DFT results

At the rev-vdW-DF2 level, Ir(111) with adsorbed CF and no other surface species or termination layer (molecularly adsorbed at 0.98 per nm²) shows a min. d(C–Ir), adsorbate C to surface Ir of 2.02 Å.